Calculated properties

## monoclinic Nb3TaAs2P2 [Cm, monoclinic], -3.6% isotropic strain within the (001) plane
DFT-PBEsol results
strain-induced change in total energy: 41.73 meV atom⁻¹
half-trace of the in-plane stress tensor (compression negative): -11.96 GPa